DFT results

crystal, space group, method, remark, energy of mixing from Mg2Pt3Si and Zn2Pt3Si in the R-3m structure [meV/atom]
MgZn3Pt6Si2, R3m, rev-vdW-DF2, doubtful: it includes the strain energy of another functional's geometry, -5.580